{"formula": "diffusion of the pair of substitutional Mn and a vacancy on Al sites along the Σ3 (112)[1-10] symmetric tilt grain boundary in CsCl-type IrAl", "xc": "r²SCAN", "remark": "not checked against measurements", "segregation energy from the same defect in bulk IrAl (negative if bound) [eV]": 0.46}